Calculated properties

compound; symmetry; observed; method; result
PdNb₂Ta; Cmmm; -; r²SCAN; N(E_F) with SOC 0.83 per eV per atom
ZnY₂C; P6₃/mmc; -; r²SCAN; electronic density of states at the Fermi level N(E_F) 0.20 per eV per atom
NaCe3S6; Cmc21; -; r²SCAN; "hull distance 45 meV atom⁻¹; cohesive energy per atom 5.11 eV per atom; mass per unit volume 4.30 g/cm³"
BiNaCs₂Br₆; P2₁/c; -; r²SCAN+rVV10; "effective electron mass at 24° to the [101] direction 0.53 m_e; effective electron mass in the b direction 0.54 m_e; effective electron mass at 12° to the [101̄] direction 0.72 m_e"
titanite-type CaGe₂O₅; C2/c; -; r²SCAN; "mean atoms-in-molecules (AIM) charge on Ca 1.64 e; mean atoms-in-molecules (AIM) charge on Ge 2.53 e; mean atoms-in-molecules (AIM) charge on O -1.34 e"
ZrPtAl2; Pnma; -; r²SCAN; electronic density of states at the Fermi level N(E_F) 0.14 per eV per atom
YLa₂As₃; P3̄m1; -; r²SCAN+rVV10; electronic density of states at the Fermi level N(E_F) 0.048 per eV per atom
Bi₂Pd₂Sr; P4/nmm; band gap = 0 eV (CaBe2Ge2 type, a metal, no gap); r²SCAN+rVV10; calculated SOC-corrected band gap 0.00 eV
UCuCl₆; C2/m; -; r²SCAN+U+rVV10; "local magnetic moment on Cu -0.04 μB; local magnetic moment on U 1.12 μB"
Ag₂SbPS₄; Cm; -; r²SCAN; "mean atoms-in-molecules (AIM) charge on Ag 0.41 e; mean atoms-in-molecules (AIM) charge on Sb 1.25 e; mean atoms-in-molecules (AIM) charge on P 0.92 e; mean atoms-in-molecules (AIM) charge on S -0.75 e"
Y3GeO5(OH)3; P21/m; -; HSE06; "calculated direct band gap 6.11 eV; calculated SOC-corrected band gap 6.10 eV"
AuMg₃Ba₄; P4/mmm; -; r²SCAN; "CIELAB lightness 76; CIE a* -5; b* 0.00; C*_ab 5"
RhSc₂B₆; Pbam; -; r²SCAN; "Sc 3d PDOS at E_F (states/eV/Sc atom) 0.60; Rh 4d PDOS at E_F (states/eV/Rh atom) 0.66; B 2p PDOS at E_F (states/eV/B atom) 0.13"
SnZnRhLi; F4̄3m; -; r²SCAN; "mean atoms-in-molecules (AIM) charge on Li 0.85 e; mean atoms-in-molecules (AIM) charge on Rh -1.10 e; mean atoms-in-molecules (AIM) charge on Zn 0.17 e; mean atoms-in-molecules (AIM) charge on Sn 0.08 e"
TiTa5Pt2; P-4m2; -; r²SCAN; formation energy from the elements -0.53 eV per atom
TiMn₂Sb; Fm3̄m; -; r²SCAN; "saturation magnetization 0.92 T; degree of spin polarisation at the Fermi energy -16 %"